DFT results

SevenNet-l3i5 (machine-learned potential) predicts that AlGaCo in P42/mmc, No. 131 has a Voigt–Reuss–Hill shear modulus of 62.51 GPa, a Young's modulus (Voigt–Reuss–Hill average) of 161.6 GPa, an elastic tensor component C11 of 245.5 GPa, an elastic tensor component C12 of 46.61 GPa, an elastic tensor component C13 of 78.35 GPa and an elastic tensor component C33 of 276.9 GPa.
PBEsol predicts that Cs3Li3As2 in R-3m (remark: doubtful) has an orientationally averaged effective hole mass (harmonic average) of 1.797 m_0.